Calculated properties

Calculations on Cr₂Se₂IBr (Pm, no. 6) with r2SCAN+rVV10 fit to orders, Monte Carlo (remark: from a model that lacks a coupling along its rows) yield a magnetic transition temperature from a fit to the energies of spin configurations of 274 K.